MnP-type platinum silicide / DFT-PBE / density of states within about 0.2 eV of the Fermi energy 0.233 states/eV per atom
PdNiSi2 (palladium nickel silicide) [P2_1], (0 0 1) surface, 9.3 Å thick / DFT-PBEsol / density of states within about 0.2 eV of the Fermi energy 0.336 states/eV per atom
intermetallic Co2Ag2Al3 [Cm], (0 1 0) surface, 7.1 Å thick / DFT-PBE / density of states within about 0.2 eV of the Fermi energy 1.048 states/eV per atom
HfZr2CN2 [Imm2], (010) surface, 4.6 Å film / DFT (LDA) / density of states within about 0.2 eV of the Fermi energy 0.412 states/eV per atom